Calculated properties

| Compound | Symmetry | Functional | Result | measured |
|---|---|---|---|---|
| MoSi2-type FeAl2 | I4/mmm | DFT (r2SCAN) | density 4.81 g/cm³; energy above competing phases -21 meV/atom; cohesive energy 4.21 eV/atom; states at Fermi level 0.01 per eV per atom | - |
| DyFeO3 | Pnma | r2SCAN+U | density 7.87 g/cm³; energy above competing phases -18 meV/atom | density = 7.82 g/cm³ (perovskite, from unit-cell volume) |
| Rh2MgY2 | P4/mbm | DFT (r2SCAN) | density 6.43 g/cm³; energy above competing phases 59 meV/atom; cohesive energy 4.86 eV/atom; states at Fermi level 0.58 per eV per atom | - |
| CuNbO3F | P-1 | r2SCAN+rVV10 | density 5.44 g/cm³; energy above competing phases 40 meV/atom; cohesive energy 5.69 eV/atom | - |
| Ruddlesden-Popper Mn2NdSr2O7 | - | DFT (r2SCAN) | density 6.10 g/cm³; energy above competing phases -1 meV/atom; states at Fermi level 0.08 per eV per atom | - |
| Ga4Cu3AgSe8 | P1 | r2SCAN+rVV10 | density 5.65 g/cm³; energy above competing phases 6 meV/atom; cohesive energy 3.62 eV/atom | - |
| Co11Mn4Ge5 | R-3m | DFT (r2SCAN) | density 8.87 g/cm³; energy above competing phases 3 meV/atom; cohesive energy 4.44 eV/atom; states at Fermi level 0.37 per eV per atom | - |
| BeZn3Se4 | I-42m | r2SCAN+rVV10 | density 5.16 g/cm³; energy above competing phases 9 meV/atom; cohesive energy 3.32 eV/atom | - |
| In2MgGeN4 | Pmn2_1 | DFT (r2SCAN) | density 5.84 g/cm³; energy above competing phases 13 meV/atom; cohesive energy 4.09 eV/atom | - |
| ordered NiSn0.9375Ge0.0625O3 | R3 | r2SCAN+U | density 6.68 g/cm³; energy above competing phases 57 meV/atom | - |
| In16Zn7PbO32 | P-43m | r2SCANh | density 6.93 g/cm³; energy above competing phases 41 meV/atom | - |
| Pb3InZr5 | P6_3/mcm | DFT (r2SCAN) | density 9.59 g/cm³; energy above competing phases -17 meV/atom; cohesive energy 4.78 eV/atom; states at Fermi level 0.58 per eV per atom | - |